Simulation summary

| formula | system | theory | remark | log10(equilibrium coverage) of the molecularly adsorbed species at 250 °C, as a fraction of sites and with reactions neglected |
|---|---|---|---|---|
| amorphous SiO2 with 4.1 OH per nm² | bis(ethylcyclopentadienyl)ruthenium adsorbed on a full inhibitor layer of trimethoxy(propyl)silane (bound by Si(nPr)(OMe)3 + H* → SiC5H13O2* + CH4O; 2.8 per nm²), 1.45 nm² cell, gas at 10 Pa | transition-state theory on ωB97M-V//r2SCAN+rVV10 | not checked against measurements; one patch of a glass that a learned potential made; the slab has a lower form; with estimated vibrations | -8.1 |
| bare Mo(110) | HfCl4 adsorbed on a full inhibitor layer of butanal (bound by butanal → C4H7O* + ½ H2; 5.9 per nm²), less one molecule per cell,, 1.54 nm² cell, gas at 10 Pa | transition-state theory on optB88-vdW//r2SCAN+rVV10 | not checked against measurements; the adsorbed precursor has a lower state, perhaps behind a barrier; with estimated vibrations | -8.1 |